r2SCAN+U run on monoclinic K2Cu2(SeO3)3 (space group P2_1/c) finished: D_calc = 4.24 g/cm3, energy above the lowest-energy combination of other phases = 10 meV per atom
r2SCAN+rVV10 run on tetragonal cadmium monosulfide (space group P4/nmm) finished: D_calc = 5.54 g/cm3, energy above the lowest-energy combination of other phases = 182 meV per atom, energy of cohesion = 2.81 eV/atom [measured: CdS (P63mc): cohesive energy 538 kJ/mol (heats of formation); CdS (hexagonal, P63mc): density 4.82 g/cm³ (298 K)]
r2SCAN meta-GGA run on tetragonal Dy2LuPbB (space group P4/mmm) finished: D_calc = 9.67 g/cm3, energy above the lowest-energy combination of other phases = 72 meV per atom, DOS at the Fermi level = 0.22 per eV per atom
r2SCAN meta-GGA run on tetragonal Sr3La2Bi2Sc2O7 (space group I4/mmm) finished: D_calc = 6.11 g/cm3, energy above the lowest-energy combination of other phases = 11 meV per atom, energy of cohesion = 5.87 eV/atom, DOS at the Fermi level = 0.10 per eV per atom
r2SCAN+rVV10 run on rhombohedral SrCaSn2N4 (space group R-3m) finished: D_calc = 6.42 g/cm3, energy of cohesion = 4.38 eV/atom
r2SCAN meta-GGA run on rhombohedral Ba3AuSn22 (space group R3m) finished: D_calc = 5.83 g/cm3, energy of cohesion = 3.31 eV/atom, DOS at the Fermi level = 0.392 per eV per atom
rev-vdW-DF2 run on trigonal Y3C12Sb2 (space group P-3m1) finished: D_calc = 4.62 g/cm3, energy above the lowest-energy combination of other phases = 25 meV per atom, DOS at the Fermi level = 0.20 per eV per atom
r2SCAN meta-GGA run on orthorhombic RbGdHf2O6 (space group Cmc2_1) finished: D_calc = 8.40 g/cm3, energy above the lowest-energy combination of other phases = 10 meV per atom, energy of cohesion = 6.92 eV/atom
r2SCAN+rVV10 run on orthorhombic Ca2SnGeTe4 (space group Imma) finished: D_calc = 5.27 g/cm3, energy above the lowest-energy combination of other phases = 65 meV per atom, energy of cohesion = 3.73 eV/atom
r2SCAN+D4 run on trigonal TmYO2Cl2 (space group P3m1) finished: D_calc = 5.27 g/cm3, energy above the lowest-energy combination of other phases = 3 meV per atom
GGA-PBEsol run on rhombohedral YFe3IrAs12 (space group R-3) finished: D_calc = 7.87 g/cm3, energy above the lowest-energy combination of other phases = -2 meV per atom
GGA-PBEsol run on orthorhombic Tb2MgNi6Al8Si (space group Cmmm) finished: D_calc = 5.79 g/cm3, DOS at the Fermi level = 0.36 per eV per atom
r2SCAN+rVV10 run on TaPd2 (space group Immm) finished: D_calc = 14.18 g/cm3, energy above the lowest-energy combination of other phases = -12 meV per atom, energy of cohesion = 6.21 eV/atom, DOS at the Fermi level = 0.56 per eV per atom
r2SCAN meta-GGA run on orthorhombic Ga2BiSb2 (space group Cmc2_1) finished: D_calc = 6.27 g/cm3, energy above the lowest-energy combination of other phases = 39 meV per atom, energy of cohesion = 2.76 eV/atom
r2SCAN meta-GGA run on orthorhombic ordered Ge0.25Si0.75C (space group Pmn2_1) finished: D_calc = 3.97 g/cm3, energy above the lowest-energy combination of other phases = 97 meV per atom, energy of cohesion = 6.17 eV/atom
r2SCAN meta-GGA run on monoclinic CdMn5Al4As4Se6 (space group Pm) finished: D_calc = 4.33 g/cm3, energy above the lowest-energy combination of other phases = 12 meV per atom, energy of cohesion = 3.70 eV/atom